{"compound": "C12H8AuN5O3", "space_group": "C2, #5", "method": "HISS+SOC", "calculated E_g (direct) [eV]": 3.045, "directionally averaged hole effective mass (harmonic mean) [mₑ]": 1.766}